Calculated properties

At the r²SCAN molecular dynamics level, the recoil ejection of Cl from the surface of Si(100)-(2×1):H surface (one H per dimer atom) after substitution of Cl for H at 6.8 sites/nm² (primary knock-on atom Cl in the topmost position, 1 Cl–Si bond to the slab, directed along the normal toward vacuum, 1.18 nm² cell, 0 K) (remark: this method missed its lab check on differences between elements' cohesive energies) shows an E_th for recoil ejection of 5.02 eV and a ratio of the threshold recoil energy T_th to the fixed-atom removal energy E_rem of 1.24.